First-principles data

optB88-vdW//r2SCAN+rVV10 run on OH-terminated amorphous HfO2 (6.7 OH nm⁻²), reaction C2H3O2* + H2O → AcOH + OH* at a full inhibitor layer of acetic acid (bound by AcOH + OH* → C2H3O2* + H2O; 6.7 per nm²), 1.19 nm² cell (remark: r2SCAN+rVV10 missed its lab check on layers' densities and losses; one patch of a glass that a learned potential made) finished: reaction energy from the separated reactants to the adsorbed products = 0.25 eV, reaction energy to the fully separated products, referenced to the separated reactants = 1.02 eV, ΔE_des (gaseous product) = 0.77 eV